anisotropic Eliashberg theory in r2SCAN predicts that YRh₄B₄ (P4₂/n) has a superconducting temperature by anisotropic Eliashberg theory in r2SCAN, with any correction for spin-orbit coupling of 0.0 K.
anisotropic Eliashberg theory in r2SCAN gives Ru₂B (P6₃/mmc) (spin-orbit: if heavy) a superconducting temperature by anisotropic Eliashberg theory in r2SCAN, with any correction for spin-orbit coupling of 0.0 K.
anisotropic Eliashberg theory in r2SCAN gives Mo₄Ge₃Si (R3) (spin-orbit: if heavy) a superconducting temperature by anisotropic Eliashberg theory in r2SCAN, with any correction for spin-orbit coupling of 9.8 K.
anisotropic Eliashberg theory in r2SCAN predicts that YPd₃S₄ (Pm3̄n) (spin-orbit: if heavy) has a superconducting temperature by anisotropic Eliashberg theory in r2SCAN, with any correction for spin-orbit coupling of 2.2 K.
anisotropic Eliashberg theory in r2SCAN gives CuBe₂ (I4/mmm) (spin-orbit: if heavy) a superconducting temperature by anisotropic Eliashberg theory in r2SCAN, with any correction for spin-orbit coupling of 0.0 K.
anisotropic Eliashberg theory in r2SCAN gives Y6ScS8 (Fm-3m) a superconducting temperature by anisotropic Eliashberg theory in r2SCAN, with any correction for spin-orbit coupling of 0.3 K.
anisotropic Eliashberg theory in r2SCAN gives Mg₂TiN₂ (P3̄m1) (spin-orbit: if heavy) a superconducting temperature by anisotropic Eliashberg theory in r2SCAN, with any correction for spin-orbit coupling of 0.6 K.
anisotropic Eliashberg theory in r2SCAN gives Y₃InN (Pm3̄m) a superconducting temperature by anisotropic Eliashberg theory in r2SCAN, with any correction for spin-orbit coupling of 0.0 K.
anisotropic Eliashberg theory in r2SCAN gives BeAl₄B₇ (P6̄m2) (spin-orbit: if heavy) a superconducting temperature by anisotropic Eliashberg theory in r2SCAN, with any correction for spin-orbit coupling of 0.5 K.
anisotropic Eliashberg theory in r2SCAN gives LiSi₃B₂ (Cm) (spin-orbit: if heavy) a superconducting temperature by anisotropic Eliashberg theory in r2SCAN, with any correction for spin-orbit coupling of 10.0 K.
anisotropic Eliashberg theory in r2SCAN predicts that CaMgB4 (P6/mmm) (spin-orbit: if heavy) has a superconducting temperature by anisotropic Eliashberg theory in r2SCAN, with any correction for spin-orbit coupling of 51.3 K.
anisotropic Eliashberg theory in r2SCAN predicts that La2CuGe3 (P-6m2) has a superconducting temperature by anisotropic Eliashberg theory in r2SCAN, with any correction for spin-orbit coupling of 4.5 K.
anisotropic Eliashberg theory in r2SCAN predicts that Y₃ZrO (Pm3̄m) has a superconducting temperature by anisotropic Eliashberg theory in r2SCAN, with any correction for spin-orbit coupling of 0.9 K.
anisotropic Eliashberg theory in r2SCAN predicts that MgNbB₄ (P6/mmm) (spin-orbit: if heavy) has a superconducting temperature by anisotropic Eliashberg theory in r2SCAN, with any correction for spin-orbit coupling of 6.0 K.
anisotropic Eliashberg theory in r2SCAN gives ScTi₄N₄ (I4/m) (spin-orbit: if heavy) a superconducting temperature by anisotropic Eliashberg theory in r2SCAN, with any correction for spin-orbit coupling of 1.6 K.
anisotropic Eliashberg theory in r2SCAN gives CrSi2-type NbGe₂ a superconducting temperature by anisotropic Eliashberg theory in r2SCAN, with any correction for spin-orbit coupling of 7.9 K.
anisotropic Eliashberg theory in r2SCAN predicts that ScNb₅C₆ (P3̄m1) (spin-orbit: if heavy) has a superconducting temperature by anisotropic Eliashberg theory in r2SCAN, with any correction for spin-orbit coupling of 12.3 K.
anisotropic Eliashberg theory in r2SCAN predicts that CaRh₂As₂ (I4/mmm) (spin-orbit: if heavy) has a superconducting temperature by anisotropic Eliashberg theory in r2SCAN, with any correction for spin-orbit coupling of 3.1 K.
anisotropic Eliashberg theory in r2SCAN predicts that Sc₅Zr₃N₈ (R3̄m) has a superconducting temperature by anisotropic Eliashberg theory in r2SCAN, with any correction for spin-orbit coupling of 0.5 K.
anisotropic Eliashberg theory in r2SCAN gives Y₇In₂CN₄ (P3̄m1) (spin-orbit: if heavy) a superconducting temperature by anisotropic Eliashberg theory in r2SCAN, with any correction for spin-orbit coupling of 2.0 K.
anisotropic Eliashberg theory in r2SCAN gives Sc₃Zr₄Tc₁₆Zn (P3m1) a superconducting temperature by anisotropic Eliashberg theory in r2SCAN, with any correction for spin-orbit coupling of 12.5 K.
anisotropic Eliashberg theory in r2SCAN predicts that ZrTc2 (P63/mmc) (spin-orbit: if heavy) has a superconducting temperature by anisotropic Eliashberg theory in r2SCAN, with any correction for spin-orbit coupling of 12.8 K.
anisotropic Eliashberg theory in r2SCAN predicts that Nb₂GaN (P6₃/mmc) (spin-orbit: if heavy) has a superconducting temperature by anisotropic Eliashberg theory in r2SCAN, with any correction for spin-orbit coupling of 0.5 K.